Computed values

crystal	space group	method	volume at 300 K from a machine-learned potential including vibrational effects [Å³ per atom]
Sn3N4	Fd-3m	a learned potential, at 300 K with vibrations, on a structure that the potential relaxed and DFT didn't	13.04
MgNi2In	Fm-3m	a learned potential, at 300 K with vibrations, on a structure that the potential relaxed and DFT didn't	14.54